First-principles data

crystal; space group; system; method; remark; result
rhombohedral perovskite AlBiO3; -; Li incorporated on the Bi sublattice, 1 in 8; DFT-PBEsol; -; "calculated widest gap near the Fermi level 3.147 eV; calculated gap between filled and empty levels 0.000 eV"
Ga6Ir2Zr3Hf; R3m; -; DFT-r2SCAN; -; formation energy -0.7 eV per atom
Ga2SSe2; I41md; neutral Ga interstitial, 50-atom cell, from the pure elements; DFT-HSE06; doubtful: it includes the strain energy of another functional's geometry; formation energy 1.9 eV
Co6NiCu3; P3m1; Mn substituting for Cu (site 2 of 3), 16.7% Mn; AM05; -; "density of states within about 0.4 eV of the Fermi level 1.045 states/eV per atom; spin polarisation near the Fermi level -41.65 %; net spin moment of the cell 17.71 μB; largest spin moment on one atom 1.601 μB"